First-principles data

r²SCAN gives a Zn atom (neighbours O at 1.88, 1.91 and 1.96 Å; H at 1.57 Å; nearest metal Ga at 2.86 Å; 1.57 Å from the defect) at interstitial H (charge 0; as H on metal; nearest metals Zn at 1.6 Å, Ga at 3.5 Å, Ga at 4.1 Å, Ga at 4.2 Å and In at 4.4 Å) in low-density amorphous structure of InGaZnO4 at 4.75 grams per cubic centimetre (remark: a learned potential made the glass; this form is never the stable one in HSE06) a net s spin on the atom (in its PAW sphere) of -0.014 electrons, a net p spin on the atom (in its PAW sphere) of 0.023 electrons and a net d spin on the atom (in its PAW sphere) of 0.145 electrons.
r2SCAN+rVV10 predicts that CH4 adsorbed on amorphous SiO2 with 2.1 OSiMe3 and 2.1 OH per nm² (coverage 0.69 per nm², intact) (remark: one small patch, and a learned potential made the glass; the surface is metastable, as it has a lower form) has a net Bader charge on the adsorbate of 0.00 e and a vacuum level shift on adsorption of 0.01 eV.